Formula  System  Method  Remark  (0/-2) charge transition level above the a-HfO2 VBM [eV]
interstitial O atom in the vicinity of the a-HfO2/a-SiO2 interface  0.7 Å deep in a-SiO2 from interface 2, coordination 1 Hf + 1 Si (q = 0), 2 Hf + 1 Si (q = -2)  TASK  one site in one model; the defect moves or rebonds away from this site; its depth differs with its charge; the same calculation in HSE06 missed its lab check  1.11